Formula	Symmetry	System	Method	Remark	Electron effective mass [mₑ]	observed
ScY6GaN8	P3m1, trigonal	-	revTPSS	-	0.47	-
zinc telluride	R3m, rhombohedral	-	TM	-	0.11	ZnTe (phase not stated): electron mass 0.124 m_e (1.5 K, polaron mass)
C12H6N2O2S2	P21/c, monoclinic	-	HSE06+D3(BJ)	doubtful	2.65	-
Pb4GaTaO8	Cmmm, orthorhombic	P = 2 GPa	HSE06 hybrid DFT	-	0.35	-
C4H5ClN2O4	P21/c, monoclinic	P = 6 GPa	rVV10	-	2.22	-
WInO4	P-3m1, trigonal	biaxially strained by -2% in the (10-10) plane	DFT (PBEsol)	-	1.94	-
ZnGa2SeTe3	C2, monoclinic	-	DFT (PBEsol)	-	0.20	-
GeHf4C4Sn	I-4	-	r2SCAN meta-GGA	doubtful	0.86	-